Computed values

1. C3H4KN7O (space group P2_1): r2SCAN+rVV10 maximum phonon wavenumber 3509 cm⁻¹, highest long-wavelength LO phonon frequency ωLO 3509 cm⁻¹, first moment of the normalized phonon density of states 940 cm⁻¹, first-moment Debye temperature 1803 K, width of the largest phonon bandgap 1146 cm⁻¹, vibrational zero-point energy 174.7 meV atom⁻¹
2. VCu3Ba2S6 (space group C2/c): DFT (r2SCAN) maximum phonon wavenumber 499 cm⁻¹, highest long-wavelength LO phonon frequency ωLO 499 cm⁻¹, first moment of the normalized phonon density of states 183 cm⁻¹, first-moment Debye temperature 351 K, width of the largest phonon bandgap 66 cm⁻¹, vibrational zero-point energy 34.1 meV atom⁻¹
3. high-pressure UO3: DFT (r2SCAN) maximum phonon wavenumber 879 cm⁻¹, highest long-wavelength LO phonon frequency ωLO 879 cm⁻¹, first moment of the normalized phonon density of states 328 cm⁻¹, first-moment Debye temperature 629 K, width of the largest phonon bandgap 10 cm⁻¹, vibrational zero-point energy 61.0 meV atom⁻¹
4. PtCa2O4 (space group Pbam): DFT (r2SCAN) maximum phonon wavenumber 630 cm⁻¹, highest long-wavelength LO phonon frequency ωLO 630 cm⁻¹, first moment of the normalized phonon density of states 347 cm⁻¹, first-moment Debye temperature 666 K, width of the largest phonon bandgap 0 cm⁻¹, vibrational zero-point energy 64.5 meV atom⁻¹
5. AuCu3-type In3Sc: DFT (r2SCAN) maximum phonon wavenumber 197 cm⁻¹, first moment of the normalized phonon density of states 112 cm⁻¹, first-moment Debye temperature 216 K, width of the largest phonon bandgap 0 cm⁻¹, vibrational zero-point energy 20.9 meV atom⁻¹, gravimetric heat capacity at constant volume (298 K) 0.249 J g⁻¹ K⁻¹
6. Ta2O5 (space group Pbam): DFT (r2SCAN) maximum phonon wavenumber 1029 cm⁻¹, highest long-wavelength LO phonon frequency ωLO 1025 cm⁻¹, first moment of the normalized phonon density of states 376 cm⁻¹, first-moment Debye temperature 722 K, width of the largest phonon bandgap 144 cm⁻¹, vibrational zero-point energy 70.0 meV atom⁻¹
7. ZrCuKS3 (space group Cmcm): DFT (r2SCAN) maximum phonon wavenumber 341 cm⁻¹, first moment of the normalized phonon density of states 188 cm⁻¹, first-moment Debye temperature 360 K, width of the largest phonon bandgap 0 cm⁻¹, vibrational zero-point energy 34.9 meV atom⁻¹, gravimetric heat capacity at constant volume (298 K) 0.476 J g⁻¹ K⁻¹
8. BeZnS2 (space group Pna2_1): DFT (r2SCAN) maximum phonon wavenumber 605 cm⁻¹, highest long-wavelength LO phonon frequency ωLO 605 cm⁻¹, first moment of the normalized phonon density of states 304 cm⁻¹, first-moment Debye temperature 584 K, width of the largest phonon bandgap 131 cm⁻¹, vibrational zero-point energy 56.6 meV atom⁻¹
9. ordered Hf0.5Ti0.5Se2 (space group P2/m): r2SCAN+rVV10 (remark: has imaginary modes; may be too low, without LO-TO splitting) maximum phonon wavenumber 291 cm⁻¹
10. ZnNa2S2 (space group Ibam): DFT (r2SCAN) maximum phonon wavenumber 335 cm⁻¹, highest long-wavelength LO phonon frequency ωLO 333 cm⁻¹, first moment of the normalized phonon density of states 172 cm⁻¹, first-moment Debye temperature 329 K, width of the largest phonon bandgap 0 cm⁻¹, vibrational zero-point energy 31.9 meV atom⁻¹
11. BaAgSe2O6 (space group C2/c): DFT (r2SCAN) (remark: has imaginary modes; may be too low, without LO-TO splitting) maximum phonon wavenumber 856 cm⁻¹
12. Ir7Mg4As6 (space group Im-3m): DFT (r2SCAN) maximum phonon wavenumber 297 cm⁻¹, first moment of the normalized phonon density of states 167 cm⁻¹, first-moment Debye temperature 320 K, width of the largest phonon bandgap 0 cm⁻¹, vibrational zero-point energy 31.0 meV atom⁻¹, gravimetric heat capacity at constant volume (298 K) 0.211 J g⁻¹ K⁻¹
13. Na2KSb (space group Fm-3m): r2SCAN+rVV10 maximum phonon wavenumber 191 cm⁻¹, highest long-wavelength LO phonon frequency ωLO 167 cm⁻¹, first moment of the normalized phonon density of states 115 cm⁻¹, first-moment Debye temperature 220 K, width of the largest phonon bandgap 0 cm⁻¹, vibrational zero-point energy 21.4 meV atom⁻¹
14. Er2BaSe4 (space group Pnma): r2SCAN+rVV10 maximum phonon wavenumber 221 cm⁻¹, highest long-wavelength LO phonon frequency ωLO 221 cm⁻¹, first moment of the normalized phonon density of states 121 cm⁻¹, first-moment Debye temperature 232 K, width of the largest phonon bandgap 0 cm⁻¹, vibrational zero-point energy 22.5 meV atom⁻¹
15. NaInSe2 (space group R-3m): DFT (r2SCAN) maximum phonon wavenumber 224 cm⁻¹, highest long-wavelength LO phonon frequency ωLO 224 cm⁻¹, first moment of the normalized phonon density of states 126 cm⁻¹, first-moment Debye temperature 242 K, width of the largest phonon bandgap 0 cm⁻¹, vibrational zero-point energy 23.5 meV atom⁻¹
16. CoGaAlO4 (space group P41): r2SCAN+U maximum phonon wavenumber 755 cm⁻¹, first moment of the normalized phonon density of states 413 cm⁻¹, first-moment Debye temperature 792 K, width of the largest phonon bandgap 0 cm⁻¹, vibrational zero-point energy 76.7 meV atom⁻¹, gravimetric heat capacity at constant volume (298 K) 0.568 J g⁻¹ K⁻¹
17. InBiBa2S5 (space group Cmc2_1): r2SCAN+rVV10 maximum phonon wavenumber 347 cm⁻¹, highest long-wavelength LO phonon frequency ωLO 347 cm⁻¹, first moment of the normalized phonon density of states 157 cm⁻¹, first-moment Debye temperature 301 K, width of the largest phonon bandgap 12 cm⁻¹, vibrational zero-point energy 29.2 meV atom⁻¹
18. B3 AlP: DFT (r2SCAN) maximum phonon wavenumber 500 cm⁻¹, highest long-wavelength LO phonon frequency ωLO 500 cm⁻¹, first moment of the normalized phonon density of states 308 cm⁻¹, first-moment Debye temperature 592 K, width of the largest phonon bandgap 0 cm⁻¹, vibrational zero-point energy 57.4 meV atom⁻¹ [expt.: zone-centre LO phonon = 62.1 meV (zincblende), Debye temperature = 687 K (300 K)]
19. Ga2SiSe (space group I-42d): DFT (r2SCAN) maximum phonon wavenumber 417 cm⁻¹, highest long-wavelength LO phonon frequency ωLO 417 cm⁻¹, first moment of the normalized phonon density of states 198 cm⁻¹, first-moment Debye temperature 380 K, width of the largest phonon bandgap 108 cm⁻¹, vibrational zero-point energy 36.8 meV atom⁻¹
20. nickelaustinite CaNiAsO5H: r2SCAN+U maximum phonon wavenumber 3534 cm⁻¹, highest long-wavelength LO phonon frequency ωLO 3534 cm⁻¹, first moment of the normalized phonon density of states 530 cm⁻¹, first-moment Debye temperature 1017 K, width of the largest phonon bandgap 2504 cm⁻¹, vibrational zero-point energy 98.6 meV atom⁻¹
21. defect chalcopyrite Ga2HgTe4: r2SCAN+rVV10 maximum phonon wavenumber 225 cm⁻¹, highest long-wavelength LO phonon frequency ωLO 225 cm⁻¹, first moment of the normalized phonon density of states 116 cm⁻¹, first-moment Debye temperature 223 K, width of the largest phonon bandgap 26 cm⁻¹, vibrational zero-point energy 21.6 meV atom⁻¹
22. 6H-perovskite Ir2NiBa3O9: r2SCAN+U (remark: may be too low, without LO-TO splitting) maximum phonon wavenumber 738 cm⁻¹
23. CrBF5 (space group C2/c): r2SCAN+U maximum phonon wavenumber 1203 cm⁻¹, highest long-wavelength LO phonon frequency ωLO 1203 cm⁻¹, first moment of the normalized phonon density of states 402 cm⁻¹, first-moment Debye temperature 772 K, width of the largest phonon bandgap 168 cm⁻¹, vibrational zero-point energy 74.8 meV atom⁻¹
24. SnMnSr (space group P4/nmm): DFT (r2SCAN) (remark: may be too low, without LO-TO splitting) maximum phonon wavenumber 191 cm⁻¹